Computed values

According to DFT-LDA, a two-dimensional (2D) nanosheet of MoReSe$_4$ (Cm) (1 ML) has a vacuum work function of 4.60 eV.
According to PBE0@PBE, a (100) slab of BaLiTeF (P4/nmm) (slab thickness = 4.5 Å) has a computed min. direct gap of 3.653 eV.
According to DFT-LDA, a two-dimensional (2D) nanosheet of WMoSe$_4$ (C2/m) (1 ML) has a conduction band minimum below the vacuum level of 4.08 eV.
According to r2SCAN meta-GGA, Ga$_2$PN (P$\bar{4}$m2) has a mean atomic volume of 15.4 Å³ per atom.